Simulation summary

Crystal  Space group  Case  Theory  Remark  Result
reaction Rh(EtCp)(CO)2* → Rh(EtCp)(CO)* + CO* on Rh(111) precovered with 10.2 O per nm²  -  1.57 nm² surface supercell  harmonic transition-state theory on optB88-vdW//rev-vdW-DF2  the same calculation in rev-vdW-DF2 missed its lab check on clean surfaces' barriers; may be too fast, as any rise to the separated fragments isn't counted  decadic logarithm of the forward rate coefficient in s⁻¹ at 200 °C 9.9; decadic logarithm of the forward rate coefficient in s⁻¹ at 300 °C 10.4; decadic logarithm of the forward rate coefficient in s⁻¹ at 400 °C 10.7; log10 γ (reaction probability per gas-phase collision with the surface, no blocking by the layer, 300 °C) 0.0
HCOOH* → HCO* + OH* on PF3/Ru(0001) (PF3 precoverage = 2.9 nm⁻²)  -  1.02 nm² surface supercell  r²SCAN+rVV10//rev-vdW-DF2  the same calculation in rev-vdW-DF2 missed its lab check on clean surfaces' barriers; any barrier to entering the layer is left out  Ea,app (from the gas-phase reactant) -0.76 eV
surface reaction in which adsorbed Ir(hfac) on Ir(100) yields Ir(CF3C(O)CC(CF3)O)* and H*  -  hfac: hexafluoroacetylacetonate  optB88-vdW//rev-vdW-DF2  the same calculation in rev-vdW-DF2 missed its lab check  reaction barrier measured from the adsorbed reactant 0.88 eV
zircon (ZrSiO4)  -  Si-site P, spin magnetic moments of 1 and 0 μB in charge states -2 and -3, respectively, metastable in charge state -2  HISS  it has rearranged away from the named sites; one charge is never the lowest (negative U); this method missed its lab check  (-2/-3) defect level above the top of the valence band 5.72 eV; (-2/-3) defect level below the bottom of the conduction band 1.70 eV
a-SiO2 with an areal fluorine density of 4.1×10¹⁴ cm⁻²  -  etch step (*O)SiF3 + CF3(g) → *OCF3 + SiF3(g) (CF3• breaking the last Si-O back bond, from the O side; once the site has reacted with 1 HF), bonded neighbors of one Si in the initial state: F (1.56 Å), F (1.56 Å), F (1.57 Å), O (1.60 Å), lateral cell area 1.45 nm²  ωB97M-V//r²SCAN+rVV10 with a CCSD(T) cluster correction  not checked against measurements; includes a rearrangement after desorption; one patch of a glass that a learned potential made; one site of one small amorphous model; the surface is metastable, as it has a lower form  energy to desorb the gaseous product -0.26 eV
NO adsorbed on (CH3)3CN-precovered Mo(110) with 2.9 (CH3)3CN per nm²  -  1.75 nm² surface supercell  RPBE//rev-vdW-DF2  the same calculation in rev-vdW-DF2 missed its lab check on clean surfaces  Ead (negative = bound) -2.75 eV
amorphous mixed oxide of indium, gallium and zinc in the atomic proportions 2:1:2  -  Zn atom (bonded to 4 O at 1.86 to 2.02 Å), pristine, quenched model 7  r²SCAN with semicore states  such values missed their lab check; a learned potential made the glass  ⁶⁷Zn NQCC (C_Q) 30.4 MHz
InGaZnO4  P2/m  interstitial F next to interstitial F, with its cations ordered, net spin 1 μB at charge -1 and 0 μB at charge -2, in a metastable form at charge -2  HSE  one charge is never the lowest (negative U); such values missed their lab check  photoluminescence linewidth at 0 K for recombination of a valence-band hole with the defect in charge state -2 0.43 eV